Simulation summary

r²SCAN+U gives CoU6O14 in R3 a density of 10.46 g/cm³ and a states at Fermi level of 0.22 per eV per atom.

PBE predicts that NiBe2B2 in Pnnm, #58 has a density of 3.98 g/cm³, an energy above competing phases of 351 meV/atom, a cohesive energy of 4.81 eV/atom and a states at Fermi level of 0.24 per eV per atom.

r²SCAN predicts that LaMgPd in P-62m, #189 has a density of 6.21 g/cm³, a cohesive energy of 3.91 eV/atom and a states at Fermi level of 0.72 per eV per atom.

r²SCAN predicts that Gd3PdAg2Al3 in P-62m, #189 has a density of 7.61 g/cm³, an energy above competing phases of 1 meV/atom, a cohesive energy of 4.20 eV/atom and a states at Fermi level of 0.49 per eV per atom.